At the r2SCAN+rVV10 level, a surface Si atom (bonded to 3 Si, and to F of the adsorbate; 2.0 Å below the adsorbate-free surface's top heavy atom) beside reacted F2 (split into CH3F (with CH3 from the slab, with no bond to the surface) and F (on Si)) on Si(111) with CH3 chemisorbed on all top-layer Si atoms, one per atom (coverage 0.87 per nm²) (remark: other products may be lower) shows a Si-Si bond distance of 2.35 Å and a distance from surface Si to the bonded F atom of the adsorbate of 1.64 Å. According to r2SCAN+rVV10, a surface Si atom (bonded to Si and 2 Ge, and to O of the adsorbate; 2.1 Å below the adsorbate-free surface's top heavy atom) beside reacted MoO2Cl2 (turned into Cl3MoO2 (with Cl from the slab, on Si)) on Cl-terminated Si0.5Ge0.5(100)-(2×1) (one Cl per dimer atom) (coverage 0.82 per nm²) (remark: one random arrangement of the alloy; other products may be lower) has a Si-Si bond distance of 2.37 Å, a shortest Si–Ge bond length of 2.40 Å, a Si-Ge bond length (max) of 2.46 Å and a distance from surface Si to the bonded O atom of the adsorbate of 1.64 Å.